First-principles data

| Formula | Symmetry | System | experiment | Method | Remark | Result |
|---|---|---|---|---|---|---|
| HfMo5 | Cmmm | - | - | r2SCAN | - | volume 16 Å³/atom |
| Cu2HgS2SeSiTe | P1 | -1.5% equibiaxial strain in (001) | - | PBEsol | doubtful: the gap is so narrow that the bands may be inverted | mean electron effective mass 0.07 m_e |
| Co3IrNi2Ta2 | Cmmm | - | - | PBEsol | - | net magnetic moment 0.2 μB/atom |
| LaCuF6 | R-3m | - | - | PBEsol+SOC | - | net magnetic moment 0.2 μB/atom |
| In5La4Se13 | Pbam | lattice parameters set to La4In5S13 values | - | r2SCAN | - | mean distance to the nearest neighbour 2.673 Å; mean distance from the Se site to its first shell of neighbours 2.796 Å |
| Fe4MnPt3 | Pmmm | - | - | v2-sregTM | - | net magnetic moment 2.0 μB/atom |
| CuEu | P63/mmc | - | - | SevenNet-l3i5 (machine-learned potential) | - | volume 28 Å³/atom |
| Cr5Ta | Cmmm | - | - | PET-OMat-S (machine-learned potential) | - | shear modulus (Hill average) 95.64 GPa; Young's modulus (Hill average) 249.8 GPa; Poisson's ratio (Hill average) 0.306; longitudinal speed of sound in a polycrystal 5.973 km/s; transverse speed of sound in a polycrystal 3.157 km/s; elastic Debye temperature 450.1 K |
| titanium dioxide-II | Pbcn | - | TiO2 (phase not stated): formation enthalpy = -944.7 kJ/mol (298 K) | MACE-MPA-0 (machine-learned potential) | - | formation energy -3.2 eV/atom |
| InPd6V | P4/mmm | 10 GPa | - | rVV10 | - | density of states within about 0.2 eV of the Fermi level 0.558 states/eV per atom; spin polarisation near the Fermi level 40.70 %; largest spin moment on one atom 0.446 μB |
| Cl2GeSc2 | R-3m | - | - | rev-vdW-DF2 | - | density of states within about 0.2 eV of the Fermi level 0.254 states/eV per atom |
| ordered Cd0.3Hg0.1Zn0.6S | Pm | - | - | PBEsol | - | volume 21 Å³/atom |
| C8H10 | Pbca | -4.5% biaxial strain in the (100) plane, other dimensions held | - | HSE06+D3 | - | mean distance to the nearest neighbour 1.099 Å; shortest distance from C to its first shell of neighbours 1.065 Å; longest distance from C to its first shell of neighbours 1.202 Å |
| LaRuC2 | Amm2 | - | - | r2SCAN | - | density of states within about 0.2 eV of the Fermi level 0.388 states/eV per atom; mean Fermi velocity 3.956 10⁵ m/s; energy relative to the Cmcm structure 16.94 meV/atom |
| Al7Co2Mn2 | C2/m | - | - | PBEsol | - | formation energy -0.3 eV/atom |
| ScTe4 | P4/mcc | - | - | PBEsol | doubtful | density of states within about 0.2 eV of the Fermi level 0.345 states/eV per atom |
| La2LuO6Sc | P-6m2 | - | - | SOGGA | - | formation energy -3.2 eV/atom |
| Mg2Cd3S3Se2 | Imm2 | - | - | TM | doubtful: it includes the strain energy of another functional's geometry | formation energy -0.9 eV/atom |
| FePTa4 | P4/mcc | +1.2% equibiaxial strain in (001) | - | PBEsol+DMFT | - | largest lasting moment of a d shell in the paramagnet 0.267 μB; largest instantaneous moment of a d shell 1.751 μB; mass enhancement of the quasiparticles 1.096 |
| Sc5Hf3N8 | R-3m | - | - | HSE06 | - | calculated band gap 0.0 eV |
| Sc10CoRu | P-1 | - | - | r2SCAN | - | spin polarisation near the Fermi level 10.63 %; largest spin moment on one atom 1.069 μB |
| PPbPt5 | P4/mmm | - | - | MACE-MPA-0 (machine-learned potential) | - | bulk modulus 189 GPa |
| Au3PdSr4 | Pmm2 | +1.5% axial strain along [001] at fixed cross-section | - | r2SCAN | - | mean distance to the nearest neighbour 3.083 Å; shortest distance from Au to its first shell of neighbours 2.882 Å; longest distance from Au to its first shell of neighbours 3.404 Å |
| Pb5Se2I6 | C2/m | - | - | r²SCAN+rVV10 | - | volume 37 Å³/atom |